DFT results

Task: estimate the harmonic transition-state theory on rev-vdW-DF2 result for the dissociation of adsorbed CH3C(CH2)(CH3)NH2 into adsorbed CH3C(CH)(CH3)NH2 and H on W(110) (remark: this method missed its lab check on barriers).
Answer: base-10 logarithm of the forward reaction rate constant in s⁻¹ at 200 °C 9.3, base-10 logarithm of the forward reaction rate constant in s⁻¹ at 300 °C 10.0, base-10 logarithm of the forward reaction rate constant in s⁻¹ at 400 °C 10.5 and common logarithm of the rate constant of the back reaction in s⁻¹ per site, at 300 °C and unit coverages 2.5